Calculated properties

Q: What does MS2 give for I replacing Se (ISe) in a sheet of gallium monoselenide (1 in 18) (remark: doubtful)?
A: The work function is 3.78 eV.

Q: What does vdW-DF2 give for Te replacing I (TeI) in a sheet of hafnium nitride iodide (1 in 8) (remark: doubtful)?
A: The work function is 4.93 eV.

Task: estimate the LDA result for a two-dimensional crystal of GeSb2Se2Te2 (R3m, no. 160) (2 layers) (remark: doubtful).
Answer: work function 5.83 eV

Task: estimate the r2SCAN result for the (11-20) surface of WC-type NbN (P-6m2) (14.8 Å film).
Answer: work function 4.15 eV
Measurements on NbN (phase not stated) find a work function of 3.92 eV.

Q: What does LDA give for a two-dimensional crystal of NiFeI4 (P21/m, no. 11) (1 layer)?
A: The work function is 5.36 eV.

Task: estimate the r2SCAN result for NiRuSi2(100) (P21, no. 4) (13.7 Å film).
Answer: work function 4.38 eV

Q: What does PBEsol give for elemental magnesium(001) (Fm-3m, no. 225) (11.3 Å film)?
A: The work function is 3.56 eV.
Experiment gives Mg (P63/mmc) a work function of 3.7 eV (in vacuum).

Task: estimate the r²SCAN+rVV10 result for a (101)-cut slab of TlNi2S2 (about 7 Å thick, with O for the outermost S) (remark: doubtful).
Answer: work function 4.66 eV

Task: estimate the LDA result for the (010) surface of AuCuSn8 (C222) (18.3 Å film).
Answer: work function 4.27 eV

Q: What does PBEsol give for a (111)-cut slab of FeNi3 (about 10 Å thick, with Pt for the outermost Ni)?
A: The work function is 5.49 eV.

Q: What does PW91 give for fluorite-type cobalt disilicide(111) (15.3 Å film)?
A: The work function is 5.10 eV.
When CoSi2 (Fm-3m) is measured, the work function is 4.4 eV (approximate mid-value of reported values).

Q: What does r2SCAN give for HfSnGe2(11-20) (R3m, no. 160) (8.7 Å film) (remark: doubtful: the cells may differ in a second way, such as a distortion that only some of them made, so their differences needn't come from the stated change)?
A: The work function is 4.69 eV.

Q: What does PBEsol give for a (001)-cut slab of elemental iron (about 13 Å thick, with Mo for the outermost Fe)?
A: The work function is 4.77 eV.

Q: What does PBE give for TiMnAsSb(11-20) (P3m1, no. 156) (7.5 Å film)?
A: The work function is 4.52 eV.

Task: estimate the RPBE result for Br replacing Se (BrSe) in a sheet of NbSSe (8.33% Br) (remark: doubtful).
Answer: work function 5.70 eV

Task: estimate the PBEsol result for WTaTi2N2(110) (P4mm, no. 99) (4.3 Å film).
Answer: work function 3.91 eV